DFT results

PBEsol+SOC gives NaLi2MoF6 (space group R-3) a net magnetic moment μ of 0.30 μ_B/atom.